Simulation summary

We ran PBEsol ΔSCF on r²SCAN+rVV10 geometries on a C atom (in C4H11O2Si; bonded to 3 H and O) of the adsorbed product of the step O-Si(nPr)(OMe)2* + H2O → O-Si(nPr)(OH)(OMe)* + MeOH (earlier: Si(nPr)(OMe)3 binds at O-H and loses OMe as MeOH) on a-SiO$_{2}$ with OH coverage of 4.1 nm⁻² (coverage = 0.69/nm2) (remark: not checked against measurements; one small patch, and a learned potential made the glass; the surface is metastable, as it has a lower form; the product may have lower forms) and found that its core-level C 1s binding-energy shift (relative to C bonded to 3 H and O in gaseous Si(nPr)(OMe)3) is -0.27 eV.